Simulation summary

Compound, Space group, Case, Theory, Result, experiment
Zr2TiC3, P-3m1, -, optB88-vdW, "near-Fermi-level density of states (DOS, window half-width ≈ 0.2 eV) 0.151 states/eV per atom", -
Zr4TiN5, C2/m, under biaxial strain of -1.5% in the (001) plane, DFT-PBE, "near-Fermi-level density of states (DOS, window half-width ≈ 0.2 eV) 0.369 states/eV per atom; total energy per atom referenced to zero strain 8.727 meV/atom; mean in-plane normal stress in the tension-positive convention -8.161 GPa", -
CuBi, R-3m, fixed CuIn cell, DFT-PBEsol, "near-Fermi-level density of states (DOS, window half-width ≈ 0.2 eV) 0.312 states/eV per atom; average electron speed at the Fermi level 13.79 10⁵ m/s", -
vacancy-ordered double perovskite cesium hexachlorostannate, -, -, DFT-PBE, lowest zone-centre optic mode frequency (negative when imaginary) 37.09 1/cm; ⟨ε∞⟩ 2.696; mean long-wavelength refractive index 1.642; optical anisotropy Δn (ne − no) 0.000, "refractive index = 1.672 (cubic, at 589 nm)"